Simulation summary

formula  symmetry  system  theory  work function Φ [eV]
(0 1 0) monoclinic Hf$_2$SiSn surface  P2$_1$/m  7.8 Å thin film  DFT (PBEsol)  3.91